DFT results

At the r2SCAN+rVV10 level, a Ge_Sb center in tetradymite-type Sb2SeTe2 (on 1 of 14 sublattice sites) shows a substitution energy of 0.43 eV.
At the DFT (LDA) level, a Cs_Ba center in scheelite-type barium tungstate (on 1 of 4 sublattice sites) (remark: doubtful: it includes the strain energy of another functional's geometry) shows a substitution energy of 5.93 eV.
According to r2SCAN+rVV10, a Sc_Mo center in calcium molybdate [C2/c, No. 15] (on 1 of 4 sublattice sites) has a substitution energy of 4.19 eV.
According to DFT-HSE06, a Zr_U center in U2Co2In [P4/mbm, No. 127] (on 1 of 12 sublattice sites) (remark: doubtful: it includes the strain energy of another functional's geometry) has a substitution energy of -1.47 eV.
According to r2SCAN+rVV10, a Ru_Si center in orthorhombic silicon disulfide (on 1 of 16 sublattice sites) has a substitution energy of 3.01 eV.
At the mBEEF level, a N_C center in Y2CI2 [R-3m, No. 166] (on 1 of 7 sublattice sites) (remark: doubtful: it includes the strain energy of another functional's geometry) shows a substitution energy of -1.99 eV.
According to MACE-MPA-0 (machine-learned potential), Zn substituting for Cu in La2Cu2O5 [Pbam] (1 in 8) has a substitution energy of -1.12 eV.
At the r2SCAN+SOC level, an Al_Sn center in CuSnBi [F-43m, No. 216] (on 1 of 8 sublattice sites) (remark: doubtful) shows a substitution energy of 0.01 eV.
At the MACE-MPA-0 (machine-learned potential) level, an O_S center (5-fold site) in Sc3S4 [P-1, No. 2] (on 1 of 16 sublattice sites) shows a substitution energy of -1.51 eV.
According to r2SCAN+rVV10, a Ge_Tl center in CaTl2O4 [Cmcm, No. 63] (on 1 of 12 sublattice sites) has a substitution energy of -2.30 eV.
According to DFT-HSE06, Fe substituting for Nb in rock-salt NbC [Fm-3m] (1 in 27) (remark: doubtful) has a substitution energy of 2.83 eV.
According to DFT-PBEsol, a P_O center in pyrite-type lead dioxide (on 1 of 16 sublattice sites) has a substitution energy of 1.59 eV.
At the MACE-MPA-0 (machine-learned potential) level, an Al_Fe center in Hf4FePt [P4/mcc, No. 124] (on 1 of 4 sublattice sites) shows a substitution energy of 0.31 eV.
According to PET-OMat-S (machine-learned potential), a Si_In center (next to 3 As and 1 Sb) in In3GaAsSb3 [R3m, No. 160] (on 1 of 12 sublattice sites) has a substitution energy of 1.23 eV.
According to WC, an In_Zn center in ZnTiSiO5 [Cc, No. 9] (on 1 of 4 sublattice sites) (remark: doubtful: it includes the strain energy of another functional's geometry) has a substitution energy of 1.29 eV.
At the DFT-PBEsol level, an Au_Cu center in copper niobate [P-1, No. 2] (on 1 of 4 sublattice sites) (remark: not the ground state) shows a substitution energy of 1.16 eV.